First-principles data

Compound & Space group & Case & Method & Remark & Average DOS within approximately ±0.4 eV of the Fermi level [states/eV per atom] \\
\hline
Ta2Se & P4/nmm & - & LDA & - & 0.589 \\
AgGa7 & No. 225 & neutral native Ga interstitial, 32-atom cell & optPBE-vdW & - & 0.390 \\
MgWPt2 & P4/mmm & - & r2SCAN+D3(BJ)+SOC & - & 0.456 \\
Cu4ZnAl & No. 12 & - & r²SCAN & doubtful & 0.255 \\
Sc2RuZn2 & No. 139 & In incorporated on the Zn sublattice, 1 in 10 & r²SCAN & - & 0.381 \\
Mo3VS5Se3 & Pm & - & TM & - & 0.339 \\
RhPdBi4 & No. 123 & Pb incorporated on the Bi sublattice, 1 in 16 & r²SCAN & - & 0.487 \\
Sr2P & Fd-3m & - & r²SCAN & - & 0.431 \\
CaPd7 & Fm-3m & neutral Pd vacancy (next to 12 Pd), 32-atom cell & r²SCAN & - & 1.082 \\
MgNiSi & No. 62 & Co incorporated on the Ni sublattice, 1 in 8 & HISS & - & 0.241 \\
Hf4Pt3Au & No. 6 & Ni incorporated on the Au sublattice, 1 in 4 & r2SCAN+rVV10 & - & 0.596 \\
InBi & No. 64 & neutral native In interstitial, 32-atom cell & HSE06 & - & 0.446 \\